As5 Ga1 In5 N1 [#8], -1.5% [001] uniaxial strain | DFT (PBEsol) | energy relative to the unstrained cell: 0.963 meV/atom | uniaxial stress, positive in tension: -0.790 GPa
Ba2 Nb1 O6 Ti1 [#164] | SevenNet-0 (machine-learned potential) | elastic constant C44: 1.03 GPa
CuAlCl2Br2 [Cm], +2% uniaxial strain along [010], other dimensions held | PBE+D3(BJ) | mean distance to the nearest neighbour: 2.384 Å | shortest distance from Cl to its first shell of neighbours: 2.249 Å | longest distance from Cl to its first shell of neighbours: 2.389 Å
Ge2 Pb1 Se1 Te2 [#156] | DFT-LDA (remark: doubtful) | hole mass (harmonic mean over directions): 0.086 m_e
Al4TeSe2S, sheet, +4% uniaxial strain in its plane, at right angles to a shortest lattice vector, other dimensions held | PBE0@PBE | calculated band gap: 2.84 eV
Cu3 Rh1 [#65], ε_biax = +0.75% in the (001) plane | DFT (PBE) (remark: without LO-TO splitting) | highest zone-center phonon frequency: 247 cm-1
Pd4Al3Ga [R3] | PET-MAD-S 1.6 (machine-learned potential) (remark: without LO-TO splitting) | highest zone-center phonon frequency: 320 cm-1
Al1 B3 N4 [#160], 3 GPa | GFN1-xTB (tight binding) | mean electron effective mass: 1.76 m_e
Zn6S2Se3Te [Cm] | DFT-LDA | calculated smallest direct gap: 0.951 eV
Ge3 Pt4 Si3 [#187] | DFT (PBE) | density of states within about 0.2 eV of the Fermi level: 0.357 states/eV per atom
Co1 K2 O4 Si1 [#7] | r2SCAN meta-GGA | net magnetic moment: 0.38 μB/atom
hP12-tungsten diboride [#194] | r2SCAN meta-GGA | density of states within about 0.4 eV of the Fermi level: 0.263 states/eV per atom
Co1 Cu1 Ga3 [#156], cell parameters taken from CoCuAl3 | r2SCAN meta-GGA | density of states within about 0.2 eV of the Fermi level: 0.267 states/eV per atom
Sr4Ni6WO16 [Fmm2] | r2SCAN meta-GGA | net magnetic moment: 0.00 μB/atom
Al1 As2 In2 Sb1 [#156], 4 GPa | DFT (PBE) | volume: 27.9 Å³/atom
As1 Cl4 N2 P1 [#8] | PBE+D3(BJ) | mean distance from the As site to its 2 nearest neighbours: 1.748 Å
NdLaI4, sheet | DFT (PBEsol) | net magnetic moment: 0.70 μB/atom
Al1 Ga3 N2 P2 [#8], -0.8% [010] uniaxial strain | PET-OMat-S (machine-learned potential) | energy relative to the unstrained cell: 0.600 meV/atom | uniaxial stress, positive in tension: -1.468 GPa
As2 Ga1 In2 N1 [#156] | DFT (PBEsol) (remark: without LO-TO splitting) | highest zone-center phonon frequency: 551 cm-1
Ga3Al5As8 [P3m1], -2.4% biaxial strain in the (11-20) plane | PET-MAD-S 1.6 (machine-learned potential) | volume: 22.2 Å³/atom
tungsten(IV) telluride, free-standing 2D crystal | r2SCAN meta-GGA | ionization energy: 4.87 eV
SiBr4 [P21/c], +1% biaxial strain in the (100) plane | r2SCAN+D3(BJ) | mean electron effective mass: 0.73 m_e
InAlSb2 [R3m], +6.75% shear strain between [1-100] and [0001] | HSE06@PBE | calculated smallest direct gap: 0.505 eV
As1 Ga1 P1 Tl1 [#25] | DFT (PBEsol) | longest distance from Tl to its first shell of neighbours: 2.651 Å